Simulation summary

| Compound | Theory | Remark | Enthalpy of reaction at 298 K [kJ mol⁻¹] |
|---|---|---|---|
| the gas-phase ligand exchange Ni(CH2CHCH2)2 + AlH3 → NiH(CH2CHCH2) + AlH2(CH2CHCH2) | r2SCAN-D4//ωB97X-D3(BJ) | not checked against measurements | 125.5 |